First-principles data

| Compound | System | Theory | Smallest bond length between Cr and F [angstrom] | Maximum bond length r_max(Cr–F) [angstrom] | Chromium–hydroxide bond length [angstrom] | Shortest Cr–Ow bond distance [angstrom] | Largest Cr–Ow bond distance [angstrom] |
|---|---|---|---|---|---|---|---|
| CrF3(OH)(H2O)2⁻ (aq) | geometry: octahedral, multiplicity: 4 | B3LYP-D4/C-PCM with no outer waters | 1.888 | 1.909 | 1.911 | 2.134 | 2.149 |